formula & space group & functional & C_abs/V of a small sphere in water (400–700 nm) [μm²/μm³] & C_abs/V of a small sphere in water (700–1350 nm) [μm²/μm³] \\
\hline
Y2ScPd3 & P-3m1 & r2SCAN meta-GGA & 34 & 7.3 \\
tetragonal Hf2GeSb3 & P-4m2 & r2SCAN meta-GGA & 10 & 4.4 \\
tetragonal Mg2InBi2 & P4/mbm & r2SCAN+rVV10 & 8.6 & 3.3 \\
BaAgN & C2/m & r2SCAN+rVV10 & 33 & 11 \\
trigonal AgSb2 & P-3m1 & r2SCAN+rVV10 & 6.6 & 3.5 \\
tetragonal YTi2Ir3 & P4/mmm & r2SCAN meta-GGA & 9.7 & 3.3 \\
ZrAs2Se & P4mm & r2SCAN+rVV10 & 13 & 4.1 \\
Sc4PdZn2In & R-3m & r2SCAN meta-GGA & 18 & 8.6 \\
ScHfRuCu & P4mm & r2SCAN meta-GGA & 16 & 6.3 \\
hexagonal BaAuO2 & P63/mmc & r2SCAN meta-GGA & 13 & 4.8 \\
rhombohedral MgGa12Al6 & R-3 & r2SCAN meta-GGA & 1.8 & 0.51 \\
cubic Ba2YTiO6 & Fm-3m & r2SCAN meta-GGA & 1.6 & 2.8 \\
Ti2Pd2Au3 & C2/m & r2SCAN meta-GGA & 11 & 3.5 \\
LaNiAl5 & P4/mmm & r2SCAN meta-GGA & 11 & 5.5 \\
tetragonal Ta4CoP & P4/mcc & r2SCAN meta-GGA & 9.4 & 3.7 \\
tetragonal NiRh4Zn2Sn & P4/mmm & r2SCAN meta-GGA & 15 & 4.3 \\